First-principles data

Within DFT-PBE, a (112̄0)-oriented surface of wurtzite InAs (P6₃mc) (8.7 Å thick film) is found to have an average nearest-neighbor distance ⟨d_NN⟩ of 2.645 angstrom, a distance between the top and bottom atomic planes of the slab of 7.029 angstrom and a minimum nearest-neighbour distance of 2.628 angstrom.
Neutral Te on the Sb site (next to 1 Se and 5 Te) in ordered BiSbSe₀.₅Te₂.₅ (P1) (pure-element reservoirs, 30-atom supercell) was studied in r2SCAN+D3(BJ), where its energy of formation equals 1.17 eV.
pyrite PdSe₂ was studied in DFT-PBEsol, where its near-Fermi-level density of states (DOS, window half-width ≈ 0.4 eV) equals 0.562 states/eV per atom.
Within DFT-PBEsol, a (010)-oriented surface of SnPb₂SiCGe₃ (Amm2) (16.6 Å thick film) is found to have a near-Fermi-level density of states (DOS, window half-width ≈ 0.2 eV) of 0.301 states/eV per atom.